Calculated properties

PBEsol predicts that perovskite BaTiO₃ with 6 Ba replaced by Pb in a supercell of 8 formula units (stress-free crystal modeled by one SQS with P4mm symmetry, pseudocubic lattice constants a ≤ b ≤ c) (remark: the same calculation in PBEsol on the r2SCAN+rVV10 structure missed its lab check) has an optical dielectric constant ε_opt (E ∥ a) of 7.06, an electronic dielectric constant ε∞ along b of 7.06 and a high-frequency dielectric constant along c of 6.43. a mean-field microkinetic model on optB88-vdW//rev-vdW-DF2 (worse than guessing on published processes) predicts that thermal ALD of CuAl2 on Al/Cu-terminated θ-CuAl2(101) from [Cu(iPr-amd)]2, then AlCl3, then H2 (doses: 10 Pa for 2 s then 100 Pa for 10 s then 100 Pa for 10 s, with 5 s purges, iPr-amd: N,N'-diisopropylacetamidinate) (remark: this model missed its lab check; growth from the precursor alone may be false; the precursor already loosens a ligand as it lands; the model has no sink for the precursor's carbon, so any that stays limits growth; saturation is unsure, as dense layers rebuild the surface; unlimited, CVD-like growth from an endless supply of gas, off the film's composition) has a net Al GPC at 400 °C of 0.00 atoms/nm² and a net Cu GPC at 400 °C of 1.8 atoms/nm².